We ran DFT (r2SCAN) on an O atom (bonded to 5 Zn at 1.92 to 2.47 Å) in amorphous Ga-Zn oxide (Ga:Zn = 1:5) (defect-free, quenched sample 6) (remark: such values missed their lab check; a learned potential made the glass; the sign means little, as η is near 1) and found that its ¹⁷O quadrupole coupling C_Q (eQV_zz/h) is 3.64 MHz and its η (EFG) is 0.92. We ran HSE06 on r2SCAN geometries on an O atom (bonded to 2 Ga and 1 Zn at 1.79 to 1.95 Å) in amorphous indium gallium zinc oxide with an atomic ratio of In:Ga:Zn = 2:3:1 (melt-quench model no. 8, without defects) (remark: such values missed their lab check; a learned potential made the glass) and found that its ¹⁷O quadrupole coupling C_Q (eQV_zz/h) is 5.14 MHz. We ran LAK on r2SCAN geometries on an O atom (bonded to 3 In and 1 Zn; to 2 In and 2 Zn without the defect; 3.05 Å from the defect) at an O vacancy holding one H (charge -1; as H on metal; the missing O was bonded to 1 In and 3 Zn; nearest metals Zn at 1.9 Å, Zn at 2.1 Å, In at 2.3 Å, Zn at 2.4 Å and Zn at 2.8 Å) in amorphous In-Zn oxide (In:Zn = 1:2) (remark: such values missed their lab check; a learned potential made the glass; it may ionize in a larger cell; metals trap two of the electrons, and in HSE06 such forms are almost never as stable as charge +1) and found that its ¹⁷O quadrupole coupling C_Q (eQV_zz/h) is 2.13 MHz. When an O atom (bonded to 3 Ga; 2.91 Å from the defect) at an O vacancy holding one H (charge -1; as H on metal; the missing O was bonded to 3 Ga; nearest metals Ga at 1.4 Å, Ga at 1.5 Å, Ga at 2.6 Å, Ga at 2.8 Å and Ga at 3.4 Å) in glassy Ga2O3 is calculated with DFT (r2SCAN) (remark: such values missed their lab check; a learned potential made the glass; the structure isn't a minimum in HSE06; metals trap two of the electrons), the ¹⁷O quadrupole coupling C_Q (eQV_zz/h) is 5.78 MHz and the η (EFG) is 0.38. When an O atom (bonded to 1 Ga and 3 Zn; 3.74 Å from the defect) at interstitial H (charge -1; as H on metal; nearest metals Zn at 1.6 Å, Zn at 1.8 Å, Ga at 3.1 Å, Ga at 3.1 Å and Zn at 3.3 Å) in amorphous Ga-Zn-O with Ga:Zn = 1:1 is calculated with LAK on r2SCAN geometries (remark: such values missed their lab check; a learned potential made the glass; usually not the lowest form at this charge), the ¹⁷O quadrupole coupling C_Q (eQV_zz/h) is -2.02 MHz. When an O atom (bonded to 1 In, 1 Ga and 1 Zn; 3.65 Å from the defect) at an O vacancy (charge +2; the missing O was bonded to 1 Ga and 3 Zn; nearest metals Zn at 2.1 Å, Zn at 2.3 Å, Ga at 2.9 Å, Zn at 2.9 Å and Zn at 3.4 Å) in amorphous In-Ga-Zn oxide (In:Ga:Zn = 1:1:2) is calculated with DFT (r2SCAN) (remark: such values missed their lab check; a learned potential made the glass), the ¹⁷O quadrupole coupling C_Q (eQV_zz/h) is -4.79 MHz and the η (EFG) is 0.73. We ran DFT (r2SCAN) on an O atom (bonded to 2 In, 1 Ga and 1 Zn; 2.52 Å from the defect) at an O vacancy holding two H (charge 0; as two H on metals; the missing O was bonded to 2 In and 1 Ga; nearest metals In at 1.8 Å, In at 2.1 Å, Ga at 2.9 Å, In at 3.2 Å and In at 3.5 Å) in amorphous indium gallium zinc oxide with an atomic ratio of In:Ga:Zn = 10:1:1 (remark: such values missed their lab check; a learned potential made the glass) and found that its ¹⁷O quadrupole coupling C_Q (eQV_zz/h) is 2.99 MHz and its η (EFG) is 0.62. When an O atom (bonded to 2 In and 1 Ga; 2.39 Å from the defect) at an O vacancy (charge 0; the missing O was bonded to 3 In; nearest metals In at 1.9 Å, In at 1.9 Å, In at 2.5 Å, In at 3.0 Å and Ga at 3.4 Å) in amorphous indium gallium zinc oxide with an atomic ratio of In:Ga:Zn = 3:2:1 is calculated with DFT (r2SCAN) (remark: such values missed their lab check; a learned potential made the glass), the ¹⁷O quadrupole coupling C_Q (eQV_zz/h) is 5.80 MHz and the η (EFG) is 0.06. When an O atom (bonded to 3 Ga; 3.45 Å from the defect) at an O vacancy holding one H (charge -1; as H on metal; the missing O was bonded to 3 Ga; nearest metals Ga at 1.7 Å, Ga at 1.8 Å, Ga at 2.2 Å, In at 3.2 Å and Ga at 3.4 Å) in amorphous In-Ga-O with In:Ga = 1:5 is calculated with HSE06 on r2SCAN geometries (remark: such values missed their lab check; a learned potential made the glass; metals trap two of the electrons, and in HSE06 such forms are almost never as stable as charge +1), the ¹⁷O quadrupole coupling C_Q (eQV_zz/h) is 6.12 MHz. We ran HSE06 on r2SCAN geometries on an O atom (bonded to 4 In; 3.98 Å from the defect) at interstitial H (charge -1; as a hydroxyl; nearest metals In at 2.5 Å, In at 2.7 Å, In at 2.7 Å, In at 2.7 Å and In at 2.8 Å) in amorphous In-Ga-O with In:Ga = 2:1 (remark: such values missed their lab check; a learned potential made the glass; metals trap two of the electrons, and in HSE06 such forms are almost never as stable as charge +1; includes a lasting rearrangement of the glass) and found that its ¹⁷O quadrupole coupling C_Q (eQV_zz/h) is 2.24 MHz. We ran DFT (r2SCAN) on an O atom (bonded to 2 Ga and 1 Zn; 3.02 Å from the defect) at an O vacancy (charge 0; the missing O was bonded to 1 Ga and 3 Zn; nearest metals Zn at 1.2 Å, Ga at 1.4 Å, Zn at 3.0 Å, Zn at 3.2 Å and Ga at 3.2 Å) in amorphous indium gallium zinc oxide with an atomic ratio of In:Ga:Zn = 1:3:2 (remark: such values missed their lab check; a learned potential made the glass; includes a lasting rearrangement of the glass) and found that its ¹⁷O quadrupole coupling C_Q (eQV_zz/h) is 4.08 MHz and its η (EFG) is 0.65. When an O atom (bonded to 1 In and 4 Zn at 2.02 to 2.19 Å) in amorphous In-Zn-O with In:Zn = 1:3 (melt-quench model no. 5, without defects) is calculated with HSE06 on r2SCAN geometries (remark: such values missed their lab check; a learned potential made the glass), the ¹⁷O quadrupole coupling C_Q (eQV_zz/h) is -3.10 MHz. When an O atom (bonded to 1 Ga and 3 Zn at 1.88 to 2.10 Å) (the higher in coupling of 2 such) in amorphous indium gallium zinc oxide with an atomic ratio of In:Ga:Zn = 1:3:6 (melt-quench model no. 8, without defects) is calculated with HSE06 on r2SCAN geometries (remark: such values missed their lab check; a learned potential made the glass), the ¹⁷O quadrupole coupling C_Q (eQV_zz/h) is 2.46 MHz. When an O atom (bonded to 4 In; 3.40 Å from the defect) at an O vacancy with one H 2.3 Å away (charge -1; as H on metal; the missing O was bonded to 3 In and 1 Ga; the metals nearest to the vacant site are Ga at 1.8 Å, In at 2.1 Å, In at 2.3 Å, In at 2.7 Å and Zn at 3.0 Å) in amorphous indium gallium zinc oxide with an atomic ratio of In:Ga:Zn = 3:1:2 is calculated with LAK on r2SCAN geometries (remark: such values missed their lab check; a learned potential made the glass; the structure isn't a minimum in HSE06; it may ionize in a larger cell; metals trap two of the electrons, and in HSE06 such forms are almost never as stable as charge +1), the ¹⁷O quadrupole coupling C_Q (eQV_zz/h) is 3.13 MHz. We ran HSE06 on r2SCAN geometries on an O atom (bonded to 1 In and 2 Ga; 3.39 Å from the defect) at an O vacancy (charge +2; the missing O was bonded to 3 In and 1 Ga; nearest metals In at 2.0 Å, In at 2.2 Å, Ga at 2.4 Å, In at 2.8 Å and Zn at 3.6 Å) in amorphous InGaZnO4 of low density (4.75 g/cm³) (remark: such values missed their lab check; a learned potential made the glass; includes a lasting rearrangement of the glass) and found that its ¹⁷O quadrupole coupling C_Q (eQV_zz/h) is 5.31 MHz. When an O atom (bonded to 3 Ga; 3.28 Å from the defect) at an O vacancy (charge +2; the missing O was bonded to 3 Ga; nearest metals Ga at 2.0 Å, Ga at 2.2 Å, Ga at 2.2 Å, Ga at 3.1 Å and Ga at 3.6 Å) in amorphous Ga-Zn-O with Ga:Zn = 5:1 is calculated with HSE06 on r2SCAN geometries (remark: such values missed their lab check; a learned potential made the glass; the sign means little, as η is near 1), the ¹⁷O quadrupole coupling C_Q (eQV_zz/h) is 4.54 MHz. We ran DFT (r2SCAN) on an O atom (bonded to 1 In and 2 Ga; 2.86 Å from the defect) at an O vacancy holding one H (charge +1; as H on metal; the missing O was bonded to 3 In and 1 Ga; nearest metals Ga at 1.9 Å, In at 2.3 Å, In at 2.6 Å, In at 2.7 Å and Ga at 3.6 Å) in amorphous In-Ga-O with In:Ga = 1:1 (remark: such values missed their lab check; a learned potential made the glass) and found that its ¹⁷O quadrupole coupling C_Q (eQV_zz/h) is 5.12 MHz and its η (EFG) is 0.78. When an O atom (bonded to 1 In, 1 Ga and 1 Zn; 3.41 Å from the defect) at an O vacancy holding one H (charge +1; as H on metal; the missing O was bonded to 1 In, 1 Ga and 1 Zn; nearest metals Ga at 2.1 Å, Zn at 2.1 Å, In at 2.7 Å, Ga at 2.7 Å and Zn at 3.1 Å) in amorphous In-Ga-Zn oxide (In:Ga:Zn = 1:4:1) is calculated with LAK on r2SCAN geometries (remark: such values missed their lab check; a learned potential made the glass), the ¹⁷O quadrupole coupling C_Q (eQV_zz/h) is 4.07 MHz. When an O atom (bonded to 1 In and 2 Ga; 3.85 Å from the defect) at an O vacancy (charge +2; the missing O was bonded to 2 In and 1 Ga; nearest metals In at 2.1 Å, Ga at 2.2 Å, In at 2.5 Å, In at 2.9 Å and In at 3.1 Å) in amorphous In-Ga-O with In:Ga = 1:2 is calculated with HSE06 on r2SCAN geometries (remark: such values missed their lab check; a learned potential made the glass; includes a lasting rearrangement of the glass), the ¹⁷O quadrupole coupling C_Q (eQV_zz/h) is 4.22 MHz. We ran HSE06 on r2SCAN geometries on an O atom (bonded to 2 Ga and 1 Zn; 3.74 Å from the defect) at an O vacancy with one H 2.4 Å away (charge -1; as H on metal; the missing O was bonded to 1 Ga and 3 Zn; the metals nearest to the vacant site are Zn at 1.6 Å, Ga at 1.8 Å, Zn at 2.0 Å, Zn at 2.5 Å and Zn at 3.5 Å) in amorphous Ga-Zn-O with Ga:Zn = 1:2 (remark: such values missed their lab check; a learned potential made the glass; metals trap two of the electrons, and in HSE06 such forms are almost never as stable as charge +1) and found that its ¹⁷O quadrupole coupling C_Q (eQV_zz/h) is 5.28 MHz. When an O atom (bonded to 4 Zn; 2.71 Å from the defect) at interstitial H (charge +1; as a hydroxyl; nearest metals Zn at 2.2 Å, Zn at 2.4 Å, Zn at 2.6 Å, Zn at 2.7 Å and In at 2.8 Å) in amorphous In-Zn oxide (In:Zn = 1:5) is calculated with DFT (r2SCAN) (remark: such values missed their lab check; a learned potential made the glass), the ¹⁷O quadrupole coupling C_Q (eQV_zz/h) is -2.78 MHz and the η (EFG) is 0.89. We ran HSE06 on r2SCAN geometries on an O atom (bonded to 2 Ga and 1 Zn; 3.96 Å from the defect) at interstitial H (charge -1; as a hydroxyl; nearest metals Ga at 2.4 Å, Ga at 2.6 Å, Ga at 2.8 Å, Ga at 2.9 Å and Ga at 3.1 Å) in amorphous Ga-Zn oxide (Ga:Zn = 2:1) (remark: such values missed their lab check; a learned potential made the glass; metals trap two of the electrons) and found that its ¹⁷O quadrupole coupling C_Q (eQV_zz/h) is 7.00 MHz. When an O atom (bonded to 4 In; 3.77 Å from the defect) at an O vacancy holding two H (charge 0; as two H on metals; the missing O was bonded to 2 In and 2 Zn; nearest metals Zn at 2.1 Å, In at 2.3 Å, In at 2.5 Å, In at 3.0 Å and Zn at 3.3 Å) in amorphous In-Zn-O with In:Zn = 2:1 is calculated with HSE06 on r2SCAN geometries (remark: such values missed their lab check; a learned potential made the glass; includes a lasting rearrangement of the glass), the ¹⁷O quadrupole coupling C_Q (eQV_zz/h) is -2.08 MHz. We ran DFT (r2SCAN) on an O atom (bonded to 4 In at 2.10 to 2.34 Å) in amorphous In-Zn-O with In:Zn = 5:1 (melt-quench model no. 6, without defects) (remark: such values missed their lab check; a learned potential made the glass) and found that its ¹⁷O quadrupole coupling C_Q (eQV_zz/h) is -2.13 MHz and its η (EFG) is 0.76.